r2SCAN+rVV10 predicts that a Ge dangling bond (backed by two Si and one Ge) near the interface of SiO2 on relaxed Si0.5Ge0.5(001) (0.9 Å into the Si0.5Ge0.5 from interface 1, total charge 0, reaction: Ge-H + HF → Ge-F + H2) (remark: one path at one site in one model; not checked against measurements) has an initial-state energy EIS referenced to the isolated neutral passivated dangling bond and HF(g) of -0.39 eV, an energy of the transition state with respect to a lone neutral passivated site and a free HF molecule of 1.39 eV, an energy of the final state with respect to the neutral passivated site alone and a free HF molecule of 0.48 eV and a ΔE_rxn (separated reactants → separated products) of -0.43 eV.